Simulation summary

PBEsol predicts that VMgGe (space group P4/nmm, #129) has a heat of formation of -0.28 eV/atom.
LC-ωPBE gives phase III nitrate of potash a calculated lowest direct bandgap of 10.84 eV.
HISS+SOC predicts that Mg4RbSb3 (space group P4/mmm, #123) (at 2 GPa) has an average volume per atom of 29.1 Å^3/atom.
r2SCAN predicts that LiMgGaO3 (space group Imm2) (on the lattice of LiMgInO3) has an average nearest-neighbor distance of 2.086 angstrom and a ⟨d⟩ from the Ga site to its 6 NNs of 2.089 angstrom.
LDA gives InZn (space group Fd-3m) (remark: doubtful) a Fermi velocity averaged over the Fermi surface of 13.34 10⁵ m/s.
PBEsol gives LaTeF (space group P63/mmc) (remark: without LO-TO splitting) a maximum zone-center phonon frequency (no LO-TO splitting) of 264 cm⁻¹.
PBEsol predicts that AlTi2LaC (space group P4/mmm, #123) has an average volume per atom of 18.4 Å^3/atom.
LDA predicts that GaCa3N (space group Pm-3m, #221) has a bulk modulus B0 of 56 GPa.